CoNi3Si8 (space group #123), neutral Va_{Co} defect, supercell of 48 atoms by r2SCAN → mean density of states in a window of roughly ±0.4 eV centred on E_F 0.222 states/eV per atom